First-principles data

According to LC-ωPBE, a C dangling bond with three Si back bonds near the interface of SiO2 on 4H-SiC{0001} polar faces (0.8 Å into the 4H-SiC from interface 2, the C face, (000-1), of 4H-SiC against SiO2, total charge 0, reaction: C• + H2S → C-SH + H) (remark: one path at one site in one model; the bonds that change differ from those named; not checked against measurements) has a forward barrier of 2.27 eV.